DFT results

monoclinic Mo5Ti2 in C2/m, no. 12 was studied in GGA-PBEsol, where its formation energy from the elements equals -0.15 eV per atom.

tetragonal AgCu2SbSe4 in I-42m, no. 121 was studied in GGA-PBEsol, where its formation energy from the elements equals -0.12 eV per atom.

tetragonal Ba4Hf3O10 in I4/mmm, no. 139 was studied in GGA-PBEsol, where its formation energy from the elements equals -3.43 eV per atom.

Within MACE-MPA-0 (machine-learned potential), monoclinic Al8CoNi4Pt in P2/m, no. 10 is found to have a formation energy from the elements of -0.64 eV per atom.

Within r²SCAN, tetragonal Mo4NbW2 in I4mm, no. 107 is found to have a formation energy from the elements of -0.04 eV per atom.

Within PET-OMat-S (machine-learned potential), rhombohedral AuCu3Mg2 in R-3m, no. 166 is found to have a formation energy from the elements of -0.24 eV per atom.

Within DFT-LDA, Fe2PtB2 in P4/mbm is found to have a formation energy from the elements of -0.23 eV per atom.

Within DFT-LDA, MgIn2Se4 in P-42m is found to have a formation energy from the elements of -0.73 eV per atom.

Within HSE, Nb4Mn4Ni4Tl3Ga in P-43m (remark: not the ground state; doubtful) is found to have a formation energy from the elements of 0.16 eV per atom.

Within TM, rhombohedral Ga2S2Te in R-3m, no. 166 (remark: doubtful: it includes the strain energy of another functional's geometry) is found to have a formation energy from the elements of -0.46 eV per atom.

Within PET-OMat-S (machine-learned potential), tetragonal Au4S3 in I41/amd, no. 141 is found to have a formation energy from the elements of -0.03 eV per atom.

Within WC, rhombohedral Al2CaO6Zr in R32, no. 155 (remark: doubtful: it includes the strain energy of another functional's geometry) is found to have a formation energy from the elements of -3.26 eV per atom.

Within SevenNet-0 (machine-learned potential), tetragonal Cu8Fe in I4/mmm, no. 139 is found to have a formation energy from the elements of 0.09 eV per atom.

Within r²SCAN, trigonal Cd3Mg3SSe5 in P3m1, no. 156 is found to have a formation energy from the elements of -1.13 eV per atom.

tetragonal Al2MnNi in P4/mmm, no. 123 was studied in GGA-PBEsol, where its formation energy from the elements equals -0.46 eV per atom.

Within HSE06+D3(BJ), trigonal S8TaV2W in P3m1, no. 156 is found to have a formation energy from the elements of -1.13 eV per atom.

rhombohedral Ir4Sc3Zn in R-3m, no. 166 was studied in r²SCAN, where its formation energy from the elements equals -0.92 eV per atom.

InGeS3 in P-31m was studied in PET-OMAD-S+D3(BJ) (machine-learned potential), where its formation energy from the elements equals -0.57 eV per atom.

Within r2SCAN+rVV10, hexagonal Mo3S4Te4W in P-6m2, no. 187 (remark: doubtful: it includes the strain energy of another functional's geometry) is found to have a formation energy from the elements of -0.57 eV per atom.

Within r2SCAN+D3(BJ), tetragonal AsCaRu in P4/nmm, no. 129 is found to have a formation energy from the elements of -0.77 eV per atom.

trigonal Ga2N3P3Sc4 in P3m1, no. 156 was studied in r²SCAN, where its formation energy from the elements equals -1.04 eV per atom.

Within r²SCAN, In2GaBAs4 in I-42m is found to have a formation energy from the elements of -0.19 eV per atom.

monoclinic As3Ga5NP in Cm, no. 8 was studied in GAM (remark: doubtful: it includes the strain energy of another functional's geometry), where its formation energy from the elements equals -0.15 eV per atom.

Within rev-vdW-DF2, monoclinic CdGeO2 in Cm, no. 8 (remark: doubtful: it relaxed to a cell whose proportions differ from the given one's by over 8%) is found to have a formation energy from the elements of -1.20 eV per atom.